Q: What does non-SCC DFTB (tight binding) give for rock-salt SiC [Fm-3m] (+2% biaxial strain in the (001) plane)?
A: The lowest optical phonon at the zone centre (negative if imaginary) is 742.6 cm⁻¹.

Q: What does DFT-PBEsol give for ScInAl₂N₄ [I-4, #82] ((001)-plane biaxial strain: -2%)?
A: The lowest optical phonon at the zone centre (negative if imaginary) is 178.1 cm⁻¹, the mean electronic relative permittivity is 5.983, the long-wavelength refractive index (mean over directions) is 2.446 and the birefringence (extraordinary less ordinary index) is -0.051.

Task: estimate the SevenNet-l3i5 (machine-learned potential) result for CdAl2SnO6 [P-6m2].
Answer: lowest optical phonon at the zone centre (negative if imaginary) -242.7 cm⁻¹

Q: What does SevenNet-0 (machine-learned potential) give for SrRu2As2 [I4/mmm] (-3% uniaxial strain along [100], other dimensions held)?
A: The lowest optical phonon at the zone centre (negative if imaginary) is 55.70 cm⁻¹.